{"compound": "Li3Mo2AlO6", "space_group": "C2/m", "system": "(100) surface, 13.5 Å film", "method": "DFT (PBE)", "calculated band gap E_g [eV]": 0.00}